DFT results

When Cu2Mo3Se4 (P-1) is calculated with r²SCAN, the formation energy is -0.46 eV per atom.
When BaNb2O6 (Pbam) is calculated with HSE, the formation energy is -2.96 eV per atom.
When GaAlSb2 (R3m) is calculated with HSE06+D3, the formation energy is -0.18 eV per atom.
When Co5Ni (P-62m) is calculated with r²SCAN, the formation energy is 0.01 eV per atom.